First-principles data

Si dangling-bond defect of the N_2O≡Si type near the interface of Si2N2O on Si(001), 3.5 Å into the amorphous Si2N2O from interface 1, total charge 0, reaction: Si• + HF → Si-F + H by r2SCAN + transition-state theory with a kT/h prefactor (remark: one path at one site in one model; the released atom ends up bonded, not free; an end point may not be fully relaxed; not checked against measurements) => log10 kf (kf in s⁻¹, ZPE-corrected) at 125 °C 3.7, log10 kf (kf in s⁻¹, ZPE-corrected) at 400 °C 7.7, log10(k_rev/s⁻¹) with zero-point energy correction at 125 °C -6.2, log10(k_rev/s⁻¹) with zero-point energy correction at 400 °C 1.8
Al(MeCp)I adsorbed on Al/Sc-terminated Al3Sc(111) by rev-vdW-DF2 (remark: this method missed its lab check; an adsorbate has partly split) => formation energy relative to Al(s), CH4(g), HI(g) and H2(g) 3.65 eV
an isolated pair of neutral He and Lu atoms, lowest electronic state found, relative to the separate atoms by scalar-relativistic PBE0 (remark: not checked against measurements) => pair interaction energy at an interatomic distance of 1.4 Å 4.497 eV, pair interaction energy at an interatomic distance of 1.5 Å 3.008 eV, pair interaction energy at an interatomic distance of 1.6 Å 2.039 eV, pair interaction energy at an interatomic distance of 1.8 Å 1.012 eV, pair interaction energy at an interatomic distance of 2 Å 0.578 eV, pair interaction energy at an interatomic distance of 2.2 Å 0.373 eV
the aqueous cleavage of the Si-N bond of Si(NH2)3-NHSiF3 (a cluster model of silicon nitride) by water (helped by H3PO4), 3 further explicit waters, etchant at 1 mol/L, an alternative to the lowest path found, associative path by PBE0-D3(BJ)/SMD//B3LYP-D4 (remark: this method missed its lab check; ωB97M-V's Si-N barriers are far below those from measured etch rates) => ΔG‡(25 °C, largest rise from reactants or any earlier minimum) 109.0 kJ/mol
gas-phase ligand exchange WH2Cp2 + AlH3 → WH3Cp + AlH2Cp by ωB97X-D3(BJ) (remark: a ground state's spin is unsure) => length of the newly formed W–H bond in the first product 1.74 Å, W-H Mayer BO (bond formed, product 1) 0.94, q_W (Hirshfeld, product 1) 0.27 e
substrate-free 1L 2H-WSe2 with one B adatom by r2SCAN+rVV10 (remark: the same atoms are lower as another defect; such values missed their lab check) => (+/0) level relative to the valence band maximum 0.82 eV, (+/0) level's depth below the conduction band minimum 0.88 eV, (+1/0) charge transition level relative to the vacuum level -4.53 eV, (0/-) level relative to the valence band maximum 1.71 eV, (0/-) level's depth below the conduction band minimum -0.01 eV, (0/-1) charge transition level relative to the vacuum level -3.64 eV
CuAl2 in I4/mcm, Ag on Cu's site by PBEsol + defect scattering theory (remark: not checked against measurements) => Δρ0,avg/c in the dilute limit 0.556 μΩ cm per at.%
ordered Ga0.125Al0.875N in Cm, Mo incorporated on the Al sublattice (Mo_Al), an ordered alloy, on the 4b site with 4 N neighbours at a mean 1.89 Å, with the pure elements as reservoirs by HSE06 hybrid DFT (remark: a hybrid suits this metal reservoir poorly; not checked against measurements) => energy of formation for net charge -1 with the electron chemical potential at the VBM 9.89 eV, energy of formation for net charge -2 with the electron chemical potential at the VBM 14.94 eV